Simulation summary

When ZnGa2STe3 [P1, No. 1] is calculated with r2SCAN, the frequency of the highest optical mode at Γ in the computed cell is 313.2 cm^-1.

We ran r2SCAN on BaCu2GeS4 [P3_121, No. 152] ((0001)-plane biaxial strain: +1.6%) and found that its static dielectric constant ε0 is 10.7.

When Nb4Mo3Pt [Pmmm, No. 47] ((001)-plane biaxial strain: +3%) is calculated with HSE06, the lowest Γ-point phonon frequency excluding acoustic modes (imaginary reported as negative) is 77.50 cm^-1.

We ran PBEsol on Li2NbAsO6 [R-3, No. 148] and found that its electron effective mass is 0.77 m_0.

When CrB-type YSi [Cmcm, No. 63] (uniaxial [010] strain of -4.5%) is calculated with HSE06, the computed energy gap is 0.00 eV. In the lab, unstrained YSi (Cmcm) shows a band gap of 0 eV (metallic, no gap).

We ran BLYP on Sr3P2 [C2/m, No. 12] and found that its direction-averaged hole mass mh (harmonic mean) is 0.860 m_0.

When ordered GaP0.8Sb0.2 [Imm2, No. 44] is calculated with r2SCAN, the formation energy from the elements is -0.43 eV atom⁻¹.

We ran PBEsol on Ta3Nb2CN4 [P3m1] (remark: without LO-TO splitting) and found that its highest phonon wavenumber at q = 0 (without LO–TO splitting) is 687 cm^-1.

When Na2CuGaF6 [C2/m, No. 12] (using the Ag2CuGaF6 cell parameters) is calculated with r2SCAN+D4 (remark: without LO-TO splitting), the highest phonon wavenumber at q = 0 (without LO–TO splitting) is 541 cm^-1.

We ran r2SCAN on ScGa2N3 [Imm2, No. 44] and found that its electron effective mass is 0.30 m_0.

When KAuS2 [P4/mbm, No. 127] is calculated with TASK, the electron effective mass is 0.78 m_0.

When Ba2SrMg2Sb4 [C2/m, No. 12] is calculated with PBEsol, the formation energy from the elements is -0.89 eV atom⁻¹.